{"compound": "Pt5GaAs", "space_group": "P4/mmm", "system": "substitutional Ge impurity at the As site (GeAs), 1 in 4", "method": "DFT (PBEsol)", "substitutional energy [eV]": -0.57}
{"compound": "Ta3Nb8", "space_group": "C2/m", "system": "neutral Nb monovacancy (VNb) (next to 7 Nb and 1 Ta), 33-atom cell", "method": "r2SCAN meta-GGA", "average outward movement of the atoms coordinating the defect site [Å]": -0.105, "largest displacement magnitude among host-lattice atoms [Å]": 0.169}
{"compound": "(100) paramontroseite vanadium dioxide surface", "system": "9.3 Å film", "method": "WC", "mean density of states in a window of roughly ±0.2 eV centred on EF [states/eV per atom]": 0.399, "spin polarisation near the Fermi level [%]": 99.61, "maximum spin magnetic moment on a single atom [Bohr magnetons]": 1.186}
{"compound": "(100) Cs2TcBr4I2 surface", "space_group": "I4/mmm", "system": "15.5 Å film", "method": "rev-vdW-DF2", "calculated VBM–CBM gap [eV]": 0.00}
{"compound": "Y3NiAlS7", "space_group": "P6_3", "method": "HSE06 hybrid DFT", "calculated maximum bandgap in the neighbourhood of the Fermi energy [eV]": 2.544, "calculated ε(lowest unoccupied) − ε(highest occupied) [eV]": 2.544, "maximum spin magnetic moment on a single atom [Bohr magnetons]": 1.484}
{"compound": "(010) Pb3Zn2S2Te3 surface", "space_group": "Cm", "system": "8.2 Å film", "method": "HSE06 hybrid DFT", "surface energy per unit area [J/m^2]": 0.23}
{"compound": "(110) ordered MgIn0.8Al0.2 surface", "space_group": "P4/mmm", "system": "8.9 Å film", "method": "r2SCAN meta-GGA", "mean density of states in a window of roughly ±0.2 eV centred on EF [states/eV per atom]": 0.395}
{"compound": "(001) V2Rh3 surface", "space_group": "Immm", "system": "6.9 Å film", "method": "HSEsol", "calculated VBM–CBM gap [eV]": 0.00}
{"compound": "Zr3MoRu2Si3", "space_group": "Cm", "system": "substitutional Ta impurity at the Zr site (TaZr) (site 1 of 2), 1 in 9", "method": "r2SCAN meta-GGA", "substitutional energy [eV]": 0.72}
{"compound": "SrAgBiSe3", "space_group": "P2_1/m", "method": "r2SCAN meta-GGA", "hole effective mass (harmonic mean over directions) [m₀]": 1.233}
{"compound": "Mn4N3", "space_group": "I4/mmm", "method": "optB86b-vdW", "mean density of states in a window of roughly ±0.4 eV centred on EF [states/eV per atom]": 0.569, "spin polarisation near the Fermi level [%]": 33.87, "maximum spin magnetic moment on a single atom [Bohr magnetons]": 3.120}
{"compound": "Y2SiMoO8", "space_group": "C2", "system": "neutral F interstitial, 24-atom cell", "method": "r2SCAN meta-GGA", "largest displacement magnitude among host-lattice atoms [Å]": 0.327}
{"compound": "In5Al2As7", "space_group": "I-4m2", "system": "Zn substituting for In (site 1 of 3), 1 in 10", "method": "PET-OMat-S (machine-learned potential)", "substitutional energy [eV]": 0.36}
{"compound": "(110) ZrAg2In surface", "space_group": "Fm-3m", "system": "4.7 Å film", "method": "r2SCAN meta-GGA", "mean nearest-neighbour distance [Å]": 2.880, "film thickness (nucleus to nucleus) [Å]": 3.007, "shortest interatomic distance [Å]": 2.829}
{"compound": "Hf2TaMoSi2", "space_group": "Pmc2_1", "system": "substitutional vanadium impurity at the Ta site, 1 in 4", "method": "HSE06 hybrid DFT", "substitutional energy [eV]": 0.07}
{"compound": "(010) Ba2MgAl2As4 surface", "space_group": "C2/m", "system": "6.1 Å film", "method": "r2SCAN meta-GGA", "remark": "doubtful: the cell's symmetry or starting geometry may have kept it from a lower structure", "WF [eV]": 3.30}